compound	system	functional	remark	initial-state indium 1s core-electron binding energy minus its mean value in the film without defects [eV]	In 1s binding energy shift in the initial-state approximation, relative to the same atom without the defect [eV]
amorphous InGaZnO4 (cooled at 270 K/ps)	In atom (bonded to 6 O; 3.01 Å from the defect) at interstitial H (charge +1; as a hydroxyl; nearest metals Zn at 2.3 Å, Zn at 2.5 Å, Ga at 2.7 Å, Ga at 3.0 Å and In at 3.0 Å)	r2SCAN meta-GGA	not checked against measurements; a learned potential made the glass; without the cell's charged background, about 0.2 eV higher per unit of positive charge; with the core hole its sign may differ	0.29	0.16
amorphous In-Ga-Zn oxide (In:Ga:Zn = 5:1:3)	In atom (neighbours O at 2.12, 2.14, 2.18, 2.19, 2.44 and 2.59 Å; nearest metal Zn at 3.31 Å; 2.68 Å from the defect) at interstitial H (charge +1; as a hydroxyl; nearest metals In at 2.6 Å, In at 2.6 Å, In at 2.7 Å, In at 2.7 Å and In at 2.8 Å)	r2SCAN meta-GGA	not checked against measurements; a learned potential made the glass; without the cell's charged background, about 0.2 eV higher per unit of positive charge; with the core hole its sign may differ	0.42	0.26
amorphous In-Zn oxide (In:Zn = 2:1)	In atom (bonded to 6 O; 3.96 Å from the defect) at an O vacancy holding one H (charge -1; as H on metal; the missing O was bonded to 2 In and 2 Zn; nearest metals Zn at 2.1 Å, Zn at 2.2 Å, In at 2.5 Å, In at 2.5 Å and In at 3.2 Å)	r2SCAN meta-GGA	not checked against measurements; a learned potential made the glass; the structure isn't a minimum in HSE06; it may ionize in a larger cell; metals trap two of the electrons, and in HSE06 such forms are almost never as stable as charge +1; includes a lasting rearrangement of the glass; without the cell's charged background, about 0.2 eV higher per unit of positive charge; with the core hole its sign may differ	-0.19	-0.13
amorphous oxide with a metal composition of In:Ga:Zn = 3:1:1	In atom (bonded to 6 O; 3.85 Å from the defect) at an O vacancy holding one H (charge +1; as H on metal; the missing O was bonded to 2 In and 2 Zn; nearest metals Zn at 1.7 Å, Zn at 1.8 Å, In at 2.5 Å, In at 2.7 Å and Zn at 3.6 Å)	r2SCAN meta-GGA	not checked against measurements; a learned potential made the glass; without the cell's charged background, about 0.2 eV higher per unit of positive charge; with the core hole its sign may differ	0.08	0.16
amorphous In-Zn oxide (In:Zn = 1:1)	In atom (bonded to 6 O; 3.03 Å from the defect) at an O vacancy with one H 3.4 Å away (charge -1; as H on metal; the missing O was bonded to 3 In and 1 Zn; the metals nearest to the vacant site are Zn at 1.6 Å, In at 1.9 Å, In at 1.9 Å, In at 2.8 Å and In at 3.4 Å)	r2SCAN meta-GGA	not checked against measurements; a learned potential made the glass; it may ionize in a larger cell; metals trap two of the electrons, and in HSE06 such forms are almost never as stable as charge +1; without the cell's charged background, about 0.2 eV higher per unit of positive charge; with the core hole its sign may differ	0.42	0.29
amorphous oxide with a metal composition of In:Ga:Zn = 1:3:2	In atom (bonded to 5 O; 3.88 Å from the defect) at interstitial H (charge +1; as a hydroxyl; nearest metals Zn at 2.3 Å, In at 2.6 Å, Ga at 2.8 Å, Zn at 2.9 Å and Ga at 2.9 Å)	r2SCAN meta-GGA	not checked against measurements; a learned potential made the glass; includes a lasting rearrangement of the glass; without the cell's charged background, about 0.2 eV higher per unit of positive charge; with the core hole its sign may differ	0.19	0.10
amorphous oxide with a metal composition of In:Ga:Zn = 3:2:1	In atom (bonded to 5 O and 1 H; to 5 O without the defect; 1.88 Å from the defect) at an O vacancy with one H 2.3 Å away (charge -1; as H on metal; the missing O was bonded to 2 In and 2 Ga; the metals nearest to the vacant site are In at 1.8 Å, Ga at 2.2 Å, In at 2.4 Å, Ga at 2.4 Å and In at 2.8 Å)	r2SCAN meta-GGA	not checked against measurements; a learned potential made the glass; metals trap two of the electrons, and in HSE06 such forms are almost never as stable as charge +1; without the cell's charged background, about 0.2 eV higher per unit of positive charge; with the core hole its sign may differ	0.23	-0.07
amorphous In-Zn oxide (In:Zn = 5:1)	In atom (with a share of the trapped electrons; neighbours O at 2.16, 2.26, 2.26 and 2.37 Å; H at 2.21 Å; nearest metal In at 2.77 Å; 1.86 Å from the defect) at an O vacancy holding one H (charge -1; as H on metal; the missing O was bonded to 4 In; nearest metals In at 1.9 Å, In at 2.0 Å, In at 2.3 Å, In at 2.9 Å and Zn at 3.7 Å)	r2SCAN meta-GGA	not checked against measurements; a learned potential made the glass; it may ionize in a larger cell; metals trap two of the electrons, and in HSE06 such forms are almost never as stable as charge +1; without the cell's charged background, about 0.2 eV higher per unit of positive charge; with the core hole its sign may differ	0.53	0.17